Calculated properties

Calculations on corundum-type In$_2$O$_3$ with DFT-PBEsol yield a relative total energy (Ia$\bar{3}$ phase taken as zero) of 24.74 meV atom⁻¹.